First-principles data

Sn(iPr)(NMe2)3 adsorbed on bare Cu(111), molecular adsorbate, areal density 0.67 nm⁻² by rev-vdW-DF2 (remark: partly dissociated, with a bond stretched by over 18%; at best metastable, as a reacted form is lower in r2SCAN+rVV10) => shortest bond from adsorbate N to surface Cu 2.01 Å